Task: estimate the PBE0-D3(BJ) result for the gas-phase reaction Ta(SiMe3)Cl4 → TaCl4 + SiMe3.
Answer: initial-state Ta-Si bond length for the ligand that is lost 2.668 angstrom, total Wiberg-Mayer bond order to the dissociating ligand 0.82, relaxed force constant (1/compliance constant) of the scissile bond 124 N/m, q$_{Bader}$(leaving ligand) in the reactant 0.15 e and electronic dissociation energy to unrelaxed fragments 251 kJ mol⁻¹